Compound & Symmetry & Method & Number of interstitial electrons per formula unit \\
\hline
YMg$_{4}$Ni & Pmma & DFT-r2SCAN & 0.24 \\